formula & space group & system & method & remark & result & observed \\
\hline
Bi1 S3 Sb3 Te3 & Cm, no. 8 & - & r²SCAN+D3(BJ) & doubtful: the gap is so narrow that the bands may be inverted & hole effective mass (harmonic mean over directions) 0.149 mₑ & - \\
Ge2 O6 Sn1 & C2/c, no. 15 & - & rigid-ion Morse (force field) & - & volume per atom 13.7 Å^3/atom & - \\
Hg1 Te2 Zn1 & R3m, no. 160 & +2.4% in-plane biaxial strain, (0001)-oriented (pseudocubic {111}) & DFT (LDA) & - & calculated HOMO-LUMO energy gap ΔE$_{HL}$ 0.000 eV & - \\
hexagonal Na3Bi & P63/mmc & (0001) surface, 9.6 Å film & DFT (PBE) & doubtful: it includes the strain energy of another functional's geometry & surface formation energy 0.23 J/m2 & - \\
YScGaN3 & P3m1 & O substituting for N (next to 3 Ga and 3 Sc), 1 in 12 & DFT (LDA) & - & calculated width of the largest electronic gap close to E$_{F}$ 0.713 eV; calculated HOMO-LUMO energy gap ΔE$_{HL}$ 0.000 eV & - \\
As2S3 & - & sheet & DFT (r2SCAN) & - & valence band maximum below the vacuum level 6.26 eV & - \\
Al1 Ga1 In2 O6 & R3, no. 146 & neutral gallium-site vacancy, 40-atom supercell, elemental reference states & DFT (PBE) & - & defect formation enthalpy ΔH$_{f}$ 8.42 eV & - \\
WMo & Cmmm & (100) surface, 4.8 Å film & rev-vdW-DF2 & doubtful: it includes the strain energy of another functional's geometry & surface formation energy 4.09 J/m2 & - \\
NbSi2 & - & (0001) film, about 9 Å thick & DFT (PBEsol) & - & E$_{vac}$ − E$_{F}$ 4.05 eV & - \\
CdSiN2 & R3m & (11-20) surface, 9.5 Å film & MACE-MPA-0+D3(BJ) (machine-learned potential) & - & surface formation energy 0.72 J/m2 & - \\
Ga3Al2P4As & Cm & (010) surface, 5.8 Å film & DFT (r2SCAN) & - & calculated direct gap E$_{g}$,dir 0.961 eV & - \\
ThCr2Si2-type BaRh$_{2}$As$_{2}$ & - & neutral barium-site vacancy, 25-atom supercell, elemental reference states & DFT (r2SCAN) & doubtful: it includes the strain energy of another functional's geometry & defect formation enthalpy ΔH$_{f}$ 2.34 eV & - \\
orthorhombic ferrous disulfide & - & neutral copper at an interstitial site, Fe-rich limit, 24-atom supercell & DFT (r2SCAN) & - & defect formation enthalpy ΔH$_{f}$ 3.35 eV & - \\
zinc monoxide (10$\bar{1}$0) surface & - & 11.2 Å thick & HSE06@PBE & - & calculated electronic band gap 2.57 eV & bulk ZnO (P63mc): band gap 3.37 eV (300 K) \\
Ag3 Au1 Cu2 In2 & Pmm2, no. 25 & - & PW91 & doubtful: it includes the strain energy of another functional's geometry & Ag$_{3}$Cu$_{3}$In$_{2}$–Ag$_{3}$Au$_{3}$In$_{2}$ mixing energy (Pmm2 endmembers as reference) -6.376 meV/atom & - \\
Mg2 S3 Se2 Zn3 & R3m, no. 160 & - & SevenNet-0 (machine-learned potential) & - & lowest zone-centre optic mode frequency (negative when imaginary) 43.43 cm⁻¹ & - \\